Simulation summary

Ga2TeS (R3m), -1% uniaxial strain along [1-100]
functional: sX-LDA
theoretical smallest direct gap: 1.044 eV

BGaN$_2$ (P3m1)
functional: DFT-LDA
remark: without LO-TO splitting
highest zone-center phonon frequency: 1078 cm-1